DFT results

At the LDA level, Au$_{2}$In$_{2}$Sb (gold indium antimonide) in P$\bar{3}$m1 ((0001) biaxial strain, ε = -2%) shows a calculated E$_{g}$ of 0.00 eV.